Computed values

Formula  Symmetry  Method  Result
hexagonal YPt$_{3}$B  #187  r2SCAN  crystallographic density D$_{x}$ 14.38 g/cm3; E$_{coh}$ per atom 6.34 eV per atom; total DOS at the Fermi energy 0.30 per eV per atom
monoclinic U$_{2}$W$_{3}$Si$_{4}$  #14  r2SCAN  crystallographic density D$_{x}$ 12.55 g/cm3; energy relative to competing phases -43 meV atom⁻¹; E$_{coh}$ per atom 6.29 eV per atom; total DOS at the Fermi energy 0.67 per eV per atom
cubic MgPdH$_{6}$  #225  r2SCAN  crystallographic density D$_{x}$ 2.61 g/cm3; energy relative to competing phases 258 meV atom⁻¹; E$_{coh}$ per atom 2.40 eV per atom
rhombohedral Li$_{6}$Ir$_{2}$Ga$_{3}$  #166  r2SCAN  crystallographic density D$_{x}$ 7.01 g/cm3; energy relative to competing phases 3 meV atom⁻¹; E$_{coh}$ per atom 3.34 eV per atom; total DOS at the Fermi energy 0.31 per eV per atom